crystal  symmetry  system  functional  remark  result
Fr2SnI4  I4/mmm  (100) surface, 6.1 Å film  HISS  -  theoretical E_g 2.53 eV
monoclinic MgSbSe2Br  C2/m  (110) surface plane, 11.3 Å film  DFT-LDA  doubtful: it includes the strain energy of another functional's geometry  γ_surf 0.40 J/m2
cubic PuRu  Pm-3m  (110) surface plane, 14.1 Å film  r2SCAN meta-GGA  doubtful: it includes the strain energy of another functional's geometry  γ_surf 1.23 J/m2
trigonal NbWMn4  P-3m1  (10-10) surface plane, 4.1 Å film  r2SCAN meta-GGA  doubtful: it includes the strain energy of another functional's geometry  γ_surf 2.65 J/m2
monoclinic Pt7PdGe2Si6  Pm  point defect Pt_{i} (q = 0), 32-atom cell  MS1  -  electronic density of states near the Fermi level (within about 0.4 eV) 0.249 states/eV per atom
triclinic Hf4NO  P-1  point defect Va_{N} (q = 0), 36-atom cell, from the pure elements  DFT (PBEsol)  -  defect formation enthalpy ΔH_f 3.83 eV
MgSc5Ni4  P4/mmm  (110) surface, 8.9 Å film  SG4  -  theoretical E_g 0.00 eV
rhombohedral Ca3Ag2Zn7  R-3m  -  r2SCAN meta-GGA  -  a 5.462 Å; unit cell dimension c 26.40 Å; D_calc 5.798 g/cm³; average nearest-neighbour interatomic distance 2.814 Å; shortest interatomic distance d_min 2.700 Å
tetragonal K5AuO2Te  P4/mmm  -  DFT (PBEsol)  -  m_h* (harmonic average over directions) 1.840 m0; Voigt–Reuss–Hill shear modulus 11.79 GPa; Hill-averaged Young's modulus 30.49 GPa; C11 44.85 GPa; C12 8.55 GPa; C13 14.78 GPa
monoclinic LaAlTaNbO8  P2  -  r2SCAN meta-GGA  doubtful  m_h* (harmonic average over directions) 1.322 m0
tetragonal PbCl2F  I4/mmm  -  DFT-LDA  -  effective mass of electrons 0.28 m0
tetragonal Nb2MoSi2  P4/mbm  -  r2SCAN meta-GGA  -  E_f -0.60 eV atom⁻¹
Ca4O3F2  C2/m  -  HSE06 hybrid DFT  -  shortest interatomic distance d_min 2.277 Å
trigonal Sr2Zn6Sn3  P31m  point defect Va_{Sn} (q = 0), 33-atom cell  r2SCAN meta-GGA  -  electronic density of states near the Fermi level (within about 0.4 eV) 0.287 states/eV per atom
MoPt2Si3  Pmc21  In substituting for Si (next to 1 Mo, 5 Pt and 2 Si), 1 in 12  MACE-MPA-0 (machine-learned potential)  -  substitutional energy 1.13 eV
monoclinic Pd8Cd7AuBi2  C2  -  r2SCAN meta-GGA  -  E_f -0.26 eV atom⁻¹
orthorhombic Nb2IrPdSi2  Pmc2_1  -  HSE06 hybrid DFT  -  theoretical E_g 0.00 eV
monoclinic ordered Sn0.75Si0.75Ge0.5C  Cm  point defect Ge_{Sn} (q = 0) (next to 4 C), 36-atom cell, from the pure elements  r²SCAN+rVV10  doubtful: it includes the strain energy of another functional's geometry  defect formation enthalpy ΔH_f 0.97 eV
orthorhombic W3ReS4Se4  Pmm2  point defect Se_{W} (q = 0) (site 1 of 3), 24-atom cell  r²SCAN+rVV10  -  electronic density of states near the Fermi level (within about 0.4 eV) 0.375 states/eV per atom; spin polarization near the Fermi level 3.52 %; net μ_spin per cell 0.556 μ_B; largest single-site spin moment (m_max) 0.263 μ_B
inverse Heusler Fe2CoGe  -  (110) surface plane, 6.0 Å film  HSE06 hybrid DFT  doubtful: it includes the strain energy of another functional's geometry  γ_surf 1.20 J/m2
ZrCoPt2  P4/mmm  Ir substituting for Pt, 1 in 16  r2SCAN meta-GGA  -  a 3.927 Å; unit cell dimension c 3.958 Å; average distance from the dopant site to its 12 nearest neighbors 2.770 Å; relative change in volume per atom -0.114 %
tetragonal CaYPt2  P4/mmm  (110) surface plane, 12.2 Å film  HISS+SOC  -  theoretical E_g 0.00 eV
cubic BaPdSi  P2_13  (001) surface plane, 10.0 Å film  DFT (PBEsol)  -  theoretical E_g 0.00 eV
Nb8NiPt3  I4mm  -  DFT (PBEsol)  -  longitudinal acoustic velocity (polycrystalline average) 5.003 km/s; aggregate shear-wave velocity V_S 2.284 km/s; Debye temperature from elastic wave velocities 301.4 K